Computed values

Task: estimate the SevenNet-l3i5 (machine-learned potential) result for Cd5OSe4 (I-4m2).
Answer: bulk modulus K 51 GPa

Task: estimate the r2SCAN result for La2LuZr3Ga4 (C222).
Answer: bulk modulus K 74 GPa

Task: estimate the HISS result for NaICl (P1).
Answer: bulk modulus K 10 GPa

Task: estimate the PBEsol result for Ga$_6$InSb$_7$ (I$\bar{4}$m2).
Answer: bulk modulus K 50 GPa

Q: What does PBEsol give for TaNb5S6 (P-31m)?
A: The bulk modulus K is 203 GPa.

Q: What does PET-OMAD-S (machine-learned potential) give for YHg (Pm$\bar{3}$m)?
A: The bulk modulus K is 67 GPa.

Q: What does PET-MAD-S 1.6 (machine-learned potential) give for CdCs$_2$Cl$_3$I (I4mm)?
A: The bulk modulus K is 16 GPa.

Task: estimate the MACE-MPA-0 (machine-learned potential) result for ScLaGe$_2$ (Amm2).
Answer: bulk modulus K 70 GPa